Simulation summary

We ran PBE on Ni3Sb (space group No. 59) (-1% uniaxial strain parallel to [001]) and found that its longest Ni–neighbour distance in the first coordination sphere is 2.702 angstrom and its ⟨ε_⊥⟩ is 0.364 %.
When PdPtGeSi (space group No. 6) ((001) plane strained biaxially by -1%) is calculated with PBE, the near-Fermi-level density of states (DOS, window half-width ≈ 0.2 eV) is 0.247 states/eV per atom.
When Al3PAs2 (space group No. 119) (+1.5% uniaxial strain parallel to [100]) is calculated with LDA, the lowest ω_opt(Γ) (< 0 if imaginary) is 90.47 1/cm, the ε_∞ (isotropic average) is 9.144 and the direction-averaged n(0) is 3.024.
When ScGaO3 (space group No. 161) is calculated with PBEsol, the second-order elastic constant C33 is 253.4 GPa, the second-order elastic constant C44 is 74.48 GPa, the Hill-averaged Poisson ratio is 0.318, the polycrystalline longitudinal sound velocity is 7.553 km s⁻¹, the aggregate shear-wave velocity V_S is 3.902 km s⁻¹ and the elastic Debye temperature θ_D is 592.6 K.
We ran PBEsol on InGa3Al2P6 (space group P3m1) and found that its lowest ω_opt(Γ) (< 0 if imaginary) is 41.08 1/cm.
When cuprite-structure Ag2O is calculated with PBEsol, the second-order elastic constant C11 is 89.30 GPa, the second-order elastic constant C12 is 90.23 GPa and the second-order elastic constant C44 is -4.43 GPa.
We ran r²SCAN on LuYAl2O6 (space group No. 155) ((10-10) plane strained biaxially by +1.5%) (remark: doubtful: the cells may differ in a second way, such as a distortion that only some of them made, so their differences needn't come from the stated change) and found that its calculated lowest direct band-gap energy E_dir is 5.639 eV.
When 3R-MoSSe is calculated with PBE+D3(BJ), the conduction-band effective mass is 0.59 m0.
We ran PET-OMat-S+D3(BJ) (machine-learned potential) on KBaI3 (space group No. 148) and found that its bulk modulus B is 11 GPa.
We ran r²SCAN on In2AsSb (space group No. 115) and found that its lattice parameter along the a axis is 4.481 angstrom, its lattice constant c is 6.338 angstrom, its crystallographic density D_x is 5.563 g/cm3, its average nearest-neighbor distance is 2.715 angstrom, its minimum first-shell distance around As is 2.684 angstrom and its longest As–neighbour distance in the first coordination sphere is 2.684 angstrom.
When TaSbSe5 (space group I4mm) is calculated with PBEsol, the V/N is 45 Å^3/atom.
When Ta3Ge4Si2 (space group No. 21) (-2% uniaxial strain parallel to [001]) is calculated with r²SCAN, the lattice parameter along the a axis is 4.929 angstrom, the lattice parameter b is 8.538 angstrom, the lattice constant c is 6.547 angstrom, the crystallographic density D_x is 10.72 g/cm3, the average nearest-neighbor distance is 2.568 angstrom and the minimum first-shell distance around Ta is 2.589 angstrom.
We ran HSE06 on a nanosheet of SnSe and found that its IP is 4.9 eV.
We ran r2SCAN+D3(BJ) on LiCl (space group Pm-3m) and found that its ΔE_f is -1.8 eV atom⁻¹. As measured, LiCl (cubic, Fm-3m) has a formation enthalpy of -408.8 kJ/mol (298 K).
When Mn6IrNiN2 (space group No. 123) is calculated with PBEsol, the V/N is 10 Å^3/atom.
When γ-Li3AsO4 (space group No. 62) ((001) plane strained biaxially by +1.5%) is calculated with PBE, the strain-induced change in total energy is 1.656 meV atom⁻¹ and the half-trace of the in-plane stress tensor (compression negative) is 1.905 GPa.
When NiPtAsI (space group No. 156) (P = 4 GPa) is calculated with PBE, the volume change is -4.785 %.
When Ga2InN3 (space group No. 146) (-0.8% uniaxial strain parallel to [0001]) is calculated with r²SCAN, the V/N is 13 Å^3/atom.
When CuMgS2 (space group No. 187) is calculated with PBE, the near-Fermi-level density of states (DOS, window half-width ≈ 0.4 eV) is 0.492 states/eV per atom, the DOS spin polarization near E_F is 7.95 % and the largest on-site spin moment is 0.161 Bohr magnetons.
We ran rSCAN on TaNbCN (space group P3m1) and found that its near-Fermi-level density of states (DOS, window half-width ≈ 0.2 eV) is 0.508 states/eV per atom and its mean magnitude of the group velocity on the Fermi surface is 3.774 10⁵ m/s.
When PtZnSe2 (space group No. 12) is calculated with PET-MAD-S 1.6 (machine-learned potential) (remark: without LO-TO splitting), the maximum zone-center phonon frequency (no LO-TO splitting) is 285 1/cm.
When TaO2Cl (space group No. 131) (P = 4.5 GPa) is calculated with PBE, the V/N is 19 Å^3/atom.
When Ga2AlSbAs2 (space group No. 156) is calculated with PET-MAD-S 1.6 (machine-learned potential) (remark: without LO-TO splitting), the maximum zone-center phonon frequency (no LO-TO splitting) is 362 1/cm.
We ran PBE on PbSi5N8 (space group No. 166) ((0001) plane strained biaxially by +1.5%) and found that its V/N is 10 Å^3/atom.
We ran PBE on AuAgZn2 (space group No. 225) and found that its lowest ω_opt(Γ) (< 0 if imaginary) is 104.5 1/cm.
We ran PBE+D3(BJ) on AlGa3B4N4P4 (space group No. 187) (remark: doubtful: the gap is so narrow that the bands may be inverted) and found that its conduction-band effective mass is 0.11 m0.
When CaMnBi2 (space group No. 129) ((100) plane strained biaxially by +2.4%) is calculated with MACE-MPA-0 (machine-learned potential), the strain-induced change in total energy is 6.246 meV atom⁻¹ and the half-trace of the in-plane stress tensor (compression negative) is 1.422 GPa.
We ran r2SCAN+D3(BJ) on MgSc2GeO6 (space group No. 14) (P = 10 GPa) and found that its reciprocal of the direction-averaged inverse hole effective mass is 1.243 m0.
We ran PBEsol on MnAl2O4 spinel (constrained to the MnFe2O4 lattice) and found that its magnetic moment per atom is 0.7 μ_B/atom.
When CeLaRu4 (space group No. 216) is calculated with r2SCAN+rVV10 (remark: doubtful: it includes the strain energy of another functional's geometry), the ΔE_f is -0.2 eV atom⁻¹.
When Cs2Ni3P2I2 (space group No. 42) is calculated with PET-OMAD-S (machine-learned potential), the V/N is 28 Å^3/atom.
When PbBrI (space group F-43m) (at 4 GPa) is calculated with PBE0, the calculated band gap E_g is 3.6 eV.